{"formula": "ordered Sn0.5Ge0.125Si0.375", "sg": "Cm", "xc": "GFN1-xTB (tight binding)", "volume [Å³ per atom]": 28}